compound, space group, case, theory, remark, result, experimental value
GaInNSb(11-20) surface, R3m, slab thickness = 3.9 Å, MACE-MPA-0 (machine-learned potential), -, E_surf 0.27 J m⁻², -
GaInO3(0001) surface, R-3, slab thickness = 14.3 Å, DFT-PBE, -, mean nearest-neighbour distance 2.008 Å; vertical distance between the film's topmost and bottommost nuclei 12.22 Å; shortest interatomic distance 1.940 Å, -
MgNSe3, R-3, "O atom occupying a N lattice site (O_N), dopant: O, 12.5%", vdW-DF-cx, -, density of states N(E) averaged over approximately EF ± 0.4 eV 0.183 states/eV per atom, -
Pd2LaSb2(100) surface, P4/nmm, slab thickness = 9.3 Å, DFT-PBEsol, -, E_surf 0.88 J m⁻², -
theta-Al2O3(001) surface, -, slab thickness = 11.0 Å, DFT-r2SCAN, -, E_surf 1.72 J m⁻², Al2O3 (phase not stated): mean surface energy 0.905 J/m² (polycrystal)
Sn2HfSiO8, C2, -, MACE-MPA-0 (machine-learned potential), -, mean atomic volume 22.0 A^3/atom, -
ScB2, -, "(11-20) film, about 8 Å thick, with Zr for the outermost Sc", DFT-PBE, -, density of states N(E) averaged over approximately EF ± 0.2 eV 0.464 states/eV per atom, -
Al9Rh2(001) surface, P21/c, slab thickness = 8.6 Å, DFT-PBEsol, -, density of states N(E) averaged over approximately EF ± 0.2 eV 0.392 states/eV per atom, -
Ge2SiN4, P21/m, "Al substituting for Ge (site 2 of 2), 1 in 8", DFT-PBEsol, -, lattice parameter a 7.881 Å; b lattice parameter 3.017 Å; lattice parameter c 7.919 Å; average distance from the dopant site to its 4 nearest neighbors 1.844 Å; volumetric strain based on volume per atom 0.270 %, -
In2CO, R3m, "(11-20) surface, 3.7 Å film", DFT-PBE, -, E_vac − E_CBM 4.58 eV, -
Pd2InSb, P4/mmm, "neutral Sb vacancy, 32-atom cell, from the pure elements", PET-OMat-S (machine-learned potential), -, E_f 0.38 eV, -
MoWS3Se, Pm, -, r2SCAN+rVV10, -, computed VBM–CBM gap 0.92 eV, -
SnGe4Te5, Cm, -, DFT-PBEsol, -, computed min. direct gap 0.295 eV, -
SnSiGe4N8, Pm, -, RPBE, doubtful, hole effective mass (harmonic mean over directions) 4.316 m0, -
PbSi3CGe3(010) surface, Cm, slab thickness = 7.7 Å, DFT-PBEsol, -, E_surf 0.83 J m⁻², -
AlGaN2, R-3m, "neutral interstitial N (N_i), 32-atom supercell", DFT-HSE06, -, computed max. energy gap near EF 2.333 eV; computed gap between the highest occupied and lowest unoccupied levels 0.000 eV; net magnetic moment of the simulation cell (spin only) 0.997 μ_B; maximum local spin moment 0.209 μ_B, -
CdCl2-type CoCl2, -, "nanosheet, number of layers: 2", PBEsol0, -, E_vac − E_CBM 3.82 eV, -
sphalerite (ZnS), -, "neutral missing S atom (V_S), 32-atom cell, Zn-rich growth conditions", BLYP+D3(BJ), doubtful: it includes the strain energy of another functional's geometry, E_f 2.10 eV, -
InTl5I6, -, nanosheet, DFT-PBE, -, mixing enthalpy ΔH_mix with respect to InI and TlI in the same 2D structure 0.432 meV per atom, -
zinc-blende GaAs, F-43m, "neutral As vacancy, 32-atom cell, As-rich", DFT-PBEsol, doubtful: it includes the strain energy of another functional's geometry, E_f 3.51 eV, -
HgZnSSe, R3m, "(11-20) surface, 4.1 Å film", DFT-r2SCAN, -, IP 5.90 eV, -
β-InSe, -, -, r2SCAN+D3(BJ), -, mean atomic volume 29.7 A^3/atom, -
GeCr2SiSe6, R3, -, rVV10, -, mean atomic volume 22.9 A^3/atom, -
Al6C3SeS2(10-10) surface, P31m, slab thickness = 5.2 Å, HSEsol, -, IP 4.99 eV, -
Ba2CaNBi, P4/mmm, -, DFT (LDA), -, highest Gamma-point phonon wavenumber of the calculated cell 186.9 cm⁻¹, -
Fe6CoPt, R-3m, "neutral missing Pt atom (V_Pt), 32-atom supercell", DFT-r2SCAN, -, density of states N(E) averaged over approximately EF ± 0.4 eV 0.435 states/eV per atom; spin polarisation in the vicinity of the Fermi level -40.88 %; net magnetic moment of the simulation cell (spin only) 74.46 μ_B; maximum local spin moment 3.032 μ_B, -
SnGeSiC, Pmn21, -, DFT-PBEsol, -, mean atomic volume 16.8 A^3/atom, -
InScN2, -, "(110)-oriented film, ≈9-Å-thick layer, film plane {100} in the underlying cubic frame", DFT-PBE, -, IP 3.76 eV, -
Al2PtCo(110) surface, P4/mmm, slab thickness = 4.2 Å, DFT-PBE, -, mean nearest-neighbour distance 2.508 Å; vertical distance between the film's topmost and bottommost nuclei 2.236 Å; shortest interatomic distance 2.473 Å, -
In2TeSe, P63mc, "sheet, 1 layer", DFT (LDA), -, E_f -0.35 eV atom⁻¹, -
Mo12CoPtAl2, Fm-3, -, EAM (force field), -, mean atomic volume 16.1 A^3/atom, -
thortveitite-type Cu2P2O7(110) surface, -, slab thickness = 5.2 Å, DFT-r2SCAN, doubtful: it includes the strain energy of another functional's geometry, E_surf 0.58 J m⁻², -